Computed values

monoclinic InSc<sub>5</sub>N<sub>6</sub> (P2/m, no. 10), uniaxial strain ε = +2% along [010] by MACE-MPA-0 (machine-learned potential) -> strain energy 5.071 meV/atom, σ<sub>uniaxial</sub> (tensile > 0) 6.850 GPa